- Cu$_3$CsS$_2$ in P$\bar{3}$m1, trigonal, temperature: 300: PET-MAD, anharmonic (SCPH), static frequency at 300 K, on a structure that the potential relaxed and DFT didn't static SCPH frequency of the lowest zone-center optical mode at 300 K using an MLIP 55 cm-1
- BiK$_3$F$_6$ in R3, rhombohedral, temperature: 300: PET-OMAD, anharmonic (SCPH), static frequency at 300 K (on a structure that the potential relaxed and DFT didn't) static SCPH frequency of the lowest zone-center optical mode at 300 K using an MLIP 79 cm-1
- LaSrO$_2$I in Cmcm, orthorhombic, temperature: 300: PET-MAD, anharmonic (SCPH), static frequency at 300 K, on a structure that the potential relaxed and DFT didn't static SCPH frequency of the lowest zone-center optical mode at 300 K using an MLIP 44 cm-1
- K2BaSnTe4 in I-42m, temperature: 300: PET-OMAD, anharmonic (SCPH), static frequency at 300 K (on a structure that the potential relaxed and DFT didn't) static SCPH frequency of the lowest zone-center optical mode at 300 K using an MLIP 39 cm-1
- AgLiBr$_2$ in P$\bar{4}$m2, tetragonal, temperature: 300: PET-OMAD, anharmonic (SCPH), static frequency at 300 K (on a structure that the potential relaxed and DFT didn't) static SCPH frequency of the lowest zone-center optical mode at 300 K using an MLIP 36 cm-1
- AcPb$_2$F$_7$ in I4/mmm, tetragonal, temperature: 300: PET-OMat, anharmonic (SCPH), static frequency at 300 K (on a structure that the potential relaxed and DFT didn't) static SCPH frequency of the lowest zone-center optical mode at 300 K using an MLIP 34 cm-1